According to r2SCANh, CuFeS2 (I-42d) has a r2SCANh band gap of 1.31 eV. Experimentally, CuFeS2 (I-42d) has a band gap of 0.53 eV (chalcopyrite).
According to r2SCANh, VBaHO2 (Cmcm, No. 63) has a r2SCANh band gap of 1.78 eV and an offset of the lowest direct bandgap above the fundamental bandgap with the r2SCANh hybrid functional of 0.28 eV.